Simulation summary

Q: What does r2SCAN give for ZrTiGe2O8 (Immm)?
A: The energy relative to the composition-weighted average of TiGeO4 and ZrGeO4 in their Cmmm forms is 7.311 meV/atom.

Q: What does r2SCAN give for a (100) thin film of SnBi (~9 Å thick)?
A: The E_vac − EF is 4.28 eV.